Computed values

Ba3ZrTi2O9 in P4mm; DFT-PBEsol; calculated minimum vertical band gap 2.014 eV
TiTaAl4 in Imma; DFT (LDA); calculated band gap 0.00 eV